HSE06 ΔSCF on r²SCAN+rVV10 geometries run on (0001)-oriented wurtzite-phase ZnO, surface-hydroxylated to 5.6 bridging OH groups/nm², Zn atom (in C2H5OZn; bonded to O, and to 2 O of the surface) of the adsorbed product of the step O-ZnEt* + N2O → O-Zn(OEt)* + N2 (earlier: ZnEt2 binds at O-H and loses Et as C2H6), adsorbed at an areal density of 0.92/nm² (remark: not checked against measurements; the slab has an unscreened polarization field; the product may have lower forms) finished: core-level Zn 2p3/2 binding-energy shift (relative to Zn bonded to 2 C in gaseous ZnEt2) = -3.53 eV